bond cleavage in SiF2CH3* yielding CH3* and SiF2* on a hexagonal MoSi2(10-11) surface terminated by Si atoms by r2SCAN+rVV10//rev-vdW-DF2 (remark: the same calculation in rev-vdW-DF2 missed its lab check) → activation barrier relative to the adsorbed reactant 0.46 eV
dissociation of adsorbed H2 into 2 adsorbed H atoms on Rh(111) at an EtCp coverage of 2.5 nm⁻², 1.57 nm² surface supercell by RPBE//rev-vdW-DF2 (remark: an adsorbed state may be short-lived; it may split as it lands; the reactant is unbound in this method, so this means little) → activation barrier relative to the adsorbed reactant 0.19 eV
dissociation of adsorbed NCCN into 2 adsorbed CN on Ir(111) by optB88-vdW//rev-vdW-DF2 (remark: the same calculation in rev-vdW-DF2 missed its lab check) → activation barrier relative to the adsorbed reactant 0.85 eV
loss of H from cyclo[C(C(CH)(CH2))CCHC(CH3)CHCH]* to the surface, giving cyclo[C(C(CH)(CH2))CCHC(CH2)CHCH]* + H*, on Ru(10-15) by rev-vdW-DF2 (remark: this method missed its lab check) → activation barrier relative to the adsorbed reactant 0.61 eV
decomposition of adsorbed SiHN(CH3)2 to adsorbed N(CH3)2 and adsorbed SiH on the Mo(321) surface by RPBE//rev-vdW-DF2 (remark: further bonds break past the saddle) → activation barrier relative to the adsorbed reactant 0.23 eV
AlClI* → AlCl* + I* on the Al-terminated Al3Ta(110) surface by rev-vdW-DF2 (remark: this method missed its lab check) → activation barrier relative to the adsorbed reactant 0.57 eV
elementary step *Al(N(CH3)2)2Cl → *Al(N(CH3)2)Cl + *N(CH3)2 over the Al–Ni-terminated NiAl (110) facet by optB88-vdW//rev-vdW-DF2 (remark: the same calculation in rev-vdW-DF2 missed its lab check; close to its periodic image, so may depend on the cell's size) → activation barrier relative to the adsorbed reactant 0.81 eV, apparent activation barrier, referenced to the gas-phase reactant -1.97 eV
surface reaction Mo(NH2)I(ads) → Mo(HI)(NH)(ads) on Mo/N-terminated β-Mo2N(001) by optB88-vdW//rev-vdW-DF2 (remark: the same calculation in rev-vdW-DF2 missed its lab check; the program warned about an electronic state; a lower path, on which other bonds change too, may exist; the barrier may be too low, as DFT didn't follow the whole path) → activation barrier relative to the adsorbed reactant 3.30 eV
the reaction SiCl3I* → SiCl3* + I* on Si-terminated C49-TiSi2(021) (axes a < c < b) by optB88-vdW//rev-vdW-DF2 (remark: the same calculation in rev-vdW-DF2 missed its lab check) → activation barrier relative to the adsorbed reactant 0.15 eV, apparent activation barrier, referenced to the gas-phase reactant -0.39 eV